{"compound": "PbZn4Te5", "space_group": "Imm2, orthorhombic", "method": "PBEsol", "wavenumber of the lowest-lying optical phonon at the Brillouin zone centre (negative if imaginary) [cm-1]": 16.77, "ε∞ (isotropic average)": 9.919, "long-wavelength refractive index n∞ averaged over polarisation directions": 3.149}
{"compound": "In5NP2As2", "space_group": "R3m, rhombohedral", "method": "MACE-MPA-0 (machine-learned potential)", "remark": "without LO-TO splitting", "ω_max(Γ) [cm-1]": 515}
{"compound": "Bi3SbS4Br4", "space_group": "P1, triclinic", "system": "+1.2% biaxial strain in the (100) plane", "method": "r2SCAN+D3(BJ)", "remark": "without LO-TO splitting", "ω_max(Γ) [cm-1]": 322}
{"compound": "Rb2CuAgZn2Se4", "space_group": "C2/m", "system": "-0.8% uniaxial strain along [100]", "method": "MACE-MPA-0+D3(BJ) (machine-learned potential)", "volume [A^3/atom]": 26.3}
{"compound": "In3AlP3Sb", "space_group": "Pmm2, orthorhombic", "method": "r2SCAN", "volume [A^3/atom]": 26.5}
{"compound": "Mg2CdZn3O6", "space_group": "P3m1, trigonal", "system": "+1.6% biaxial strain in the (10-10) plane", "method": "HSE06", "theoretical energy band gap [eV]": 2.79}
{"compound": "Ca2Au", "space_group": "Cmce", "method": "HSE06", "D(E) averaged from about 0.2 eV below to about 0.2 eV above EF [states/eV per atom]": 0.614}
{"compound": "BaSbO3", "space_group": "R-3", "method": "SevenNet-0 (machine-learned potential)", "volume [A^3/atom]": 15.7}
{"compound": "KLi2P", "space_group": "R3m, rhombohedral", "method": "PET-OMat-S (machine-learned potential)", "Hill-averaged shear modulus GH [GPa]": 13.39, "isotropic Young's modulus in the Voigt–Reuss–Hill (VRH) scheme [GPa]": 33.27, "elastic constant C11 [GPa]": 76.22, "elastic constant C12 [GPa]": 6.62, "elastic constant C13 [GPa]": -1.47, "elastic constant C33 [GPa]": 43.68}
{"compound": "AuAg2Zn", "space_group": "P4/mmm, tetragonal", "method": "PBEsol", "elastic constant C13 [GPa]": 117.0, "elastic constant C33 [GPa]": 159.6, "elastic constant C44 [GPa]": 46.75, "direction-averaged Drude plasma frequency [eV]": 8.214, "basal-plane Drude plasma energy ħω_p [eV]": 8.261, "c-axis unscreened plasma energy [eV]": 8.118}
{"compound": "HfVI6", "space_group": "C2/m, monoclinic", "system": "+1.5% biaxial strain in the (0001) plane", "method": "r2SCAN+D3(BJ)-ATM", "largest local magnetic moment (spin contribution) [μ_B]": 2.637}
{"compound": "InFeB2O6", "space_group": "R-3, rhombohedral", "system": "-2% uniaxial strain along [11-20]", "method": "PBEsol+DMFT", "remark": "not the ground state", "largest screened d-shell local moment in the paramagnetic phase [μ_B]": 4.732, "max. d-shell μ_inst [μ_B]": 4.756}